Formula	Symmetry	System	Theory	Remark	Result
wurtzite AlN	P63mc	B on Al's site next to Ge on Al's site, charge 0, spin 1/2, about C1 symmetry, nucleus: N with 3 Al at 1.85 to 1.89 Å and 1 Ge at 2.03 Å, 2.03 Å from the atom with the most spin	r2SCAN on HSE06 geometries	this charge is never the stable one	¹⁴N nuclear quadrupole coupling constant 1.47 MHz; Voronoi spin population of the atom 0.179 electrons
monoclinic hafnium oxide	P2₁/c	substitutional Se impurity at the O site, threefold O site, neutral, Se relaxed off the site	DFT-PBEsol	-	interatomic distance from Se to its 3rd nearest Hf among the neighbours of Se and of its original site 2.66 Å; longitudinal spring constant between selenium and its 3rd nearest hafnium atom among the neighbors of its relaxed and initial positions 4.6 eV/Å²; d(Se–O) for the 2nd closest O neighboring Se or its starting site 2.75 Å; Se–O bond-stretching force constant k (2nd closest O among the neighbours of Se and of its original site) 3.8 eV/Å²; interatomic distance from Se to its 3rd nearest O among the neighbours of Se and of its original site 2.90 Å; longitudinal spring constant between selenium and its 3rd nearest oxygen atom among the neighbors of its relaxed and initial positions 2.6 eV/Å²
zinc-blende SiGe	-	substitutional Tc impurity at the Si site, an ordered alloy, charge 0, spin 1/2, about D2d symmetry, nucleus: Si with 4 Ge at 2.40 to 2.41 Å, 3.93 Å from the atom with the most spin, mean of 4 alike	r2SCAN on HSE06 geometries	the isotropic part lacks core polarization	²⁹Si isotropic hyperfine coupling constant -29.6 MHz; ²⁹Si anisotropic HFCC A_aniso (A∥ = A_iso + 2A_aniso) -2.96 MHz
amorphous HfO2 on monolayer WSe2	-	O atom (bonded to 2 Hf at 1.93 to 1.98 Å with an angle of 109°; 3.0 Å from the defect's centre; 1.2 Å into the amorphous HfO2 from the interface) at an O dangling bond (backed by one Hf) with Cl in place of the O (charge 0; 1.2 Å into the amorphous HfO2 from the interface) in a stack	HSE06 ΔSCF on HSE06+D3(BJ) geometries	atoms' shifts narrowly missed their lab check; one small model of the interface	ΔEB(O 1s) relative to the same atom in the defect-free system -0.25 eV
Ga-Zn-O in the amorphous phase (Ga:Zn at. ratio 1:2)	-	O atom (bonded to 4 Zn; 2.55 Å from the defect) at an O vacancy holding two H (charge 0; as two H on metals; the missing O was bonded to 4 Zn; nearest metals Zn at 1.6 Å, Zn at 1.8 Å, Zn at 2.3 Å, Zn at 2.6 Å and Zn at 3.4 Å)	DFT (r2SCAN)	not checked against measurements; a learned potential made the glass; with the core hole its sign may differ	initial-state contribution to the O 1s binding energy shift from the average over O atoms in the defect-free film 0.32 eV; O 1s binding energy shift without final-state effects, relative to the same atom in the absence of the defect 0.07 eV
α-quartz SiO₂(0001) carrying 9.7 F per nm²	-	etch step (*O)2SiF2 + F(g) → (*O)SiF3 + *O• (F• breaking the Si-O back bond, from the Si side), 1.44 nm² cell	transition-state theory on RPBE//r2SCAN+rVV10	r2SCAN+rVV10 missed its lab check on barriers; semilocal DFT tends to lower or remove radicals' barriers	log10 of the rate in s⁻¹ at which a free site reacts over the barrier with the gas at 1 Torr, 25 °C 2.1; log10 of the rate in s⁻¹ at which a free site reacts over the barrier with the gas at 1 Torr, 250 °C 2.8; log10 of the rate in s⁻¹ at which a free site reacts over the barrier with the gas at 1 Torr, 600 °C 3.2
a-Al₂O₃ (7.2 OH/nm²)	-	Hf atom (bonded to 4 N, and to O of the surface) of intact adsorbed Hf(NEt2)4, coverage 0.45 per nm²	r2SCAN+rVV10	one small patch, and a learned potential made the glass; the surface is metastable, as it has a lower form; at best metastable, as a reacted form is lower	smallest bond length d(Hf–N) 2.06 Å; longest Hf–N bond length 2.15 Å; Hf(adsorbate)-O(surface) bond distance 2.31 Å; vertical distance above the highest heavy atom of the adsorbate-free surface 1.7 Å
titanium trialuminide (TiAl₃)	I4/mmm	vacancy-assisted Bi migration, on Al's site, paired with a vacancy of Al	DFT (r2SCAN)	-	magnetic moment of Bi at the transition state 0 Bohr magnetons; relaxation volume at the saddle point 9.3 Å^3; shortest Bi-Al interatomic distance at the saddle point 2.82 Å; shortest Bi-Ti interatomic distance at the saddle point 2.85 Å
one additional C atom incorporated in an amorphous W₃₆Si₁₄N₅₀ matrix	-	mean over cells, without zero-point energy	PBEsol on rescaled r2SCAN geometries	not checked against measurements; a cell of the glass isn't fully settled; a most stable site has a host atom moved to another place, and a lower one may have been missed; the glass itself settled at a site, which makes this unsure; a learned potential made the glass	heat of solution per atom at the most favorable site, relative to diamond 0.07 eV
Ir(acac)(CO)₂(a) → Ir(CH₃C(O)CC(CH₃)O)(CO)₂(a) + H(a) over Ir(211) with 2.2 nm⁻² of preadsorbed B	-	1.82 nm² cell, acac: acetylacetonate	rev-vdW-DF2	this method missed its lab check on clean surfaces' barriers; it binds differently on the clean surface	change in apparent activation energy relative to the clean surface, both measured from the gas phase 0.78 eV
Cu at the Σ5 (001) twist grain boundary in bcc Mo	-	substituting for Mo, 1.01 solute atoms per nm²	PBEsol + Landauer transport	the same calculation in r2SCAN missed its lab check on pure metals' clean boundaries; may not be converged	solute-induced increase in specific grain boundary resistance 0 fΩ m²; resistance-area product 1.07 fΩ m²; average electron reflection coefficient 57.6 %; G/A (Landauer) 0.5401 ×10¹⁵ S/m²
cleavage of the Si–C bond of Si(OH)₂F–CH₃, a molecular model of a low-κ organosilicate dielectric, by a pair of HF molecules in water	-	3 further explicit waters, etchant at 1 mol/L, its parts already together, associative path	ωB97M-V/SMD//B3LYP-D4	this method missed its lab check	Gibbs energy ΔG of the post-reactive complex relative to the reactants at infinite separation (25 °C) -86.7 kJ mol⁻¹
In₂SeTe bilayer of GaSe-type layers in AbbA BaaB stacking, the lower layer Se-In-In-Te and the upper Te-In-In-Se from the bottom	-	sites lettered from the bottom, anions in capitals	HSE06 on r2SCAN+rVV10 geometries	not checked against measurements	E_VBM relative to the top-surface vacuum level, at k = Γ + 0.19(K − Γ) -5.948 eV; VBM weight on layer 1 from the bottom 50 %; VBM weight on layer 2 from the bottom 50 %; conduction band minimum at Γ relative to the top vacuum level -4.363 eV; layer 1 character of the conduction-band minimum (bottom layer = 1) 50 %; layer 2 character of the conduction-band minimum (bottom layer = 1) 50 %
the aqueous cleavage of the Si-N bond of Si(NH2)2(OH)-NHSiH3 (a cluster model of silicon nitride) by water	-	no further explicit waters, etchant at 1 mol/L, associative path	ωB97M-V/SMD//B3LYP-D4	this method missed its lab check	ΔG of the reactant complex vs. separated reactants (25 °C) 7.5 kJ mol⁻¹; first transition-state free energy with respect to infinitely separated reactants (silicon–oxygen bond formation and hydrogen transfer, 25 °C) 95.1 kJ mol⁻¹; ΔGIM relative to the sum of the isolated reactants (adduct intermediate, T = 25 °C) -9.1 kJ mol⁻¹; ΔG_TS2 (Si-N breaking + H transfer, T = 25 °C, relative to the free reactants) 91.8 kJ mol⁻¹; Gibbs energy ΔG of the post-reactive complex relative to the reactants at infinite separation (25 °C) -20.3 kJ mol⁻¹
zircon (ZrSiO₄)	-	complex of an O vacancy and a substitutional La impurity at the Zr site, charge -1	DFT (r2SCAN)	the vacancy's electrons may be shared out unevenly	O Bader charge (one atom, 2.3 Å from the defect center) -1.51 e; Si Bader charge (one atom, 2.4 Å from the defect center) 1.88 e; O Bader charge (mean of 2 atoms, 2.5 Å from defect centre) -1.50 e; O Bader charge (mean of 2 atoms, 2.6 Å from defect centre) -1.49 e; Zr Bader charge (one atom, 2.9 Å from the defect center) 2.63 e; Si Bader charge (one atom, 3.0 Å from the defect center) 3.19 e
In-Ga-O in the amorphous phase (In:Ga at. ratio 1:5)	-	O atom (neighbours Ga at 1.80 Å (which has 4 O), Ga at 1.98 Å (5 O), In at 2.19 Å (4 O); 2.37 Å from the defect) at an O vacancy with one H 2.8 Å away (charge 0; as H on metal; the missing O was bonded to 1 In and 2 Ga; the metals nearest to the vacant site are Ga at 2.1 Å, In at 2.2 Å, Ga at 2.6 Å, In at 2.8 Å and Ga at 3.2 Å)	DFT (r2SCAN)	not checked against measurements; a learned potential made the glass; this form is never the stable one in HSE06	isotropic component of the ¹⁷O hyperfine tensor -38.2 MHz; principal value of A(¹⁷O) with the smallest magnitude -26.0 MHz; oxygen-17 principal hyperfine parameter A of intermediate magnitude -26.2 MHz; principal ¹⁷O HFCC (largest in magnitude) -62.5 MHz
HZO (HfZrO₄)	Pc	complex of a substitutional Si impurity at the Hf site and a substitutional Sc impurity at the Hf site, polar orthorhombic phase, Hf and Zr in alternate (001) planes, charge -1, C1 symmetry, local vibrational mode: the highest of 3, mainly a stretch of O-Si	HSE06 at r2SCAN's lattice	its lab check passed, but had no case like this; the structure may be metastable in r2SCAN	ν_harm 895 1/cm
monolayer HfS2 on a polar monolayer of CuInP2Se6	-	√3×√3 on 1×1 cells, rotated by 30°, the polar layer strained to fit, as the polar layer's dipole switches from away from HfS2 to toward it	optB86b-vdW	not checked against measurements; rough, as the gap is nearly or fully closed; sensitive to the choice of valence shells	change in total energy per unit area -0.43 meV/Å²
(0001) face of beta-Si₃N₄ bearing 6.0 NH₂ and 6.0 NH species per square nanometre	-	C atom (in a molecule with no bond to the surface; bonded to 4 C) of intact adsorbed tBuCOOH, coverage 0.67 per nm²	r2SCAN ΔSCF on r2SCAN+rVV10 geometries	not checked against measurements	core-level C 1s binding-energy shift (relative to C bonded to 4 C in gaseous tBuCOOH) -1.74 eV; initial-state part of the C 1s shift (relative to C bonded to 4 C in gaseous tBuCOOH) -0.87 eV; final-state (screening) part of the C 1s shift (relative to C bonded to 4 C in gaseous tBuCOOH) -0.87 eV
amorphous-phase GeSe₂	-	one Cl2 molecule	r2SCAN on r2SCAN+rVV10 geometries	not checked against measurements; a learned potential made the glass; for the intact gas, which may also react with the glass; in some cells the gas is partly an ion, which semilocal DFT favours	median over 5 cells of the minimum solution energy (relative to the free gas, negative if bound) -0.20 eV
pristine (001) facet of C54-type TiSi₂	-	surface Ti atom (bonded to 7 Si, and to N of the adsorbate; 0.1 Å above the adsorbate-free surface's top heavy atom) beside reacted Ti(NEtMe)4 (split into C9H24N3Ti (on Si and Ti) and C3H8N (on Ti)), coverage 0.64 per nm²	PBEsol ΔSCF on r2SCAN+rVV10 geometries	its lab check passed, but had no case like this; the thin slab distorts; the surface is metastable, as it has a lower form; its calibration, in a metal, may not carry over; other products may be lower	Ti 2p3/2 core-level binding energy relative to EF (calibrated against one experimental peak) 453.90 eV
gaseous Si(OMe)3(OtBu)	-	name: (tert-butoxy)trimethoxysilane	binary-encounter-Bethe (BEB) theory on G0W0 levels//ωB97X-D3(BJ)	not checked against measurements	σ_ion (total, electron impact, 100 eV) 29.7 Å²; σ_ion (total, electron impact, 200 eV) 24.1 Å²; σ_ion (total, electron impact, 500 eV) 14.4 Å²; σ_ion (total, electron impact, 1000 eV) 8.79 Å²
the aqueous cleavage of the Si-Ge bond of SiH2(GeH3)-GeH3 (a cluster model of SiGe) by HF2⁻	-	2 further explicit waters, etchant at 1 mol/L, associative path	ωB97M-V/C-PCM//B3LYP-D4	this method missed its lab check; no saddle was found, so a constrained structure stands in for it	ΔG‡(TS2) with respect to the separated reactants for Si–Ge bond scission at 25 °C 70.8 kJ mol⁻¹
short-circuited RuAl(110)/Hf₀.₅Zr₀.₅O₂(001)/RuAl(110) capacitor with a ferroelectric Pca2_1 film	-	8 cation planes thick, ordered alloy, CsCl-type RuAl strained to fit the film, abrupt single-domain model, polarization counted from cubic fluorite, with 1/2 O added for each outermost cation at its top interface, polarized toward the top interface	TASK on r2SCAN+rVV10 geometries	the same calculation in HSE06 missed its lab check	electron Schottky barrier height with polarization pointing away from the interface 1.94 eV; φBn at the interface where P points from the film into the electrode 1.96 eV; hole barrier Φh at the interface with negative bound polarization charge 3.39 eV; depth of the valence-band maximum below the electrode Fermi level (P toward the interface) 3.38 eV
NbAl3	I4/mmm	W migration by the vacancy mechanism, starting from W on Al's site and a vacancy of Al, whose lowest pair has W moved to Nb's site	RPBE on r2SCAN geometries	not checked against measurements; the host rearranges differently round the pair and the lone vacancy	vacancy–solute binding energy, positive for attraction 0.63 eV
P-doped β-Ga₂O₃ (C2/m, 4.17% of Ga sites substituted, 1.6×10²¹ cm⁻³)	-	periodic array of neutral dopants, site beside 4 O, at the undoped r2SCAN lattice, site symmetry m, no spin-orbit coupling	DFT (r2SCAN)	not checked against measurements; another form is close in energy, and other methods may prefer it	energy shift upon doping of the lowest component of the split valence band maximum -0.053 eV; SW of the lowest VBM sublevel 11 %; ΔE on doping of the 2nd-lowest split VBM level 0.010 eV; Bloch spectral weight of the second level of the split VBM in order of increasing energy 70 %
hydroxylated monoclinic ZrO2(-111), with 4.5 bridging OH per nm²	-	band of the O-H stretch of hydrogen-bonded OH bonded to two Zr (one mode per cell) at the reacting site before the step O-H* + O-HfCl3* → (O)2HfCl2* + HCl (earlier: HfCl4 binds at O-H and loses Cl as HCl), 1.3 nm² cell	r2SCAN+rVV10	such values missed their lab check in r2SCAN+rVV10	ν̃_harm 3635 1/cm; harmonic frequency with H replaced by D 2646 1/cm
CH₃C on aluminum-terminated D0₂₃-structured ZrAl₃(110)	-	-	optB88-vdW//rev-vdW-DF2	the same calculation in rev-vdW-DF2 missed its lab check	formation energy with CH₄(g) and H₂(g) as reference states 1.89 eV
hafnium silicate (HfSiO₄)	I4₁/amd	substitutional vanadium impurity at the Hf site, charge -2, spin 3/2, about C2v symmetry, nucleus: V with 6 O at 2.12 to 2.22 Å, part of the defect and with the most spin	PBEsol on HSE06 geometries	-	Voronoi spin population of the atom 2.643 electrons
amorphous SiO2 on amorphous InGaZnO4 (model 2)	-	Ga atom (bonded to 5 O at 1.85 to 2.13 Å; 2.7 Å from the defect's centre; 4.3 Å into the amorphous InGaZnO4 from the interface) at an O vacancy with added F (charge +1; 1.9 Å into the amorphous InGaZnO4 from the interface) in a stack	r2SCAN ΔSCF on HSE06 geometries	atoms' shifts narrowly missed their lab check; one small model of the interface	ΔEB(Ga 2p) relative to the same atom in the defect-free system 0.41 eV
Pt(111)/wz-Al₀.₆₇Sc₀.₃₃N(0001)/Pt(111) heterostructure under short-circuit conditions	-	8 cation planes thick, ordered alloy with zigzag chains of the rarer cation, fcc Pt strained to fit the film, abrupt single-domain model, polarized from bottom to top, with one added N atom in the layer of cation plane 4 from the bottom, one per 55 Å², neutral cell	LDA on r2SCAN+rVV10 geometries	not checked against measurements	uncorrected E_form of the added N (reference N₂, 0 K) 2.46 eV
Sb atom dissolved interstitially in amorphous Ta₄N	-	relaxed from the largest voids, mean over sites	DFT (r2SCAN)	this method missed its lab check; a learned potential made the glass; the glass settled further at some sites; other atoms move most in some hops; single hops understate the barrier to diffusion	activation energy of the lowest-barrier elementary jump 2.31 eV; saddle-point solution energy of the lowest-barrier hop vs. bulk Sb 2.16 eV